DFT results

RPBE//r2SCAN+rVV10 predicts that the removal of one surface atom as RuO3(g) on O-adsorbed Ru(0001) (θ = 11.9 O/nm², initially adsorbate-free surface) (surface unit cell of 0.76 nm²) (remark: not checked against measurements; an upper bound) has a ΔE_removal at the most favorable site found, with any ligands drawn from the surface of 4.68 eV.